{"formula": "Cd3HgS2Se2", "sg": "R3m", "case": "Li substituting for Hg, 1 in 4", "xc": "r²SCAN", "a [Å]": 4.223, "lattice parameter c [Å]": 41.65, "average nearest-neighbor distance at the 4-coordinate dopant site [Å]": 2.471, "change in average atomic volume [%]": -1.592}
{"formula": "PtAu4Ag4", "sg": "I4/mmm", "case": "(110) surface, 12.1 Å film", "xc": "r²SCAN", "specific surface energy [J/m^2]": 1.00}
{"formula": "Au₂AgSn₄ (101̄1)", "sg": "R3̄m, No. 166", "case": "d_slab = 7.8 Å", "xc": "GGA-PBEsol", "remark": "doubtful: this method may have relaxed the cell to another structure than the given one", "WF [eV]": 4.18}
{"formula": "SrPdZnGa₂", "sg": "I4̄m2, No. 119", "case": "neutral vacancy on the Pd sublattice (V_Pd), 25-atom supercell, elemental reference states", "xc": "MACE-MPA-0 (machine-learned potential)", "formation energy [eV]": 1.52}